Simulation summary

Task: estimate the DFT (r2SCAN) result for tetragonal indium tungsten oxide (In₃WO₆) (space group P4mm).
Answer: net moment 0.0 μB/atom

Task: estimate the DFT (r2SCAN) result for tetragonal La₄Ni₂Ru intermetallic (space group I-42d).
Answer: net moment 0.0 μB/atom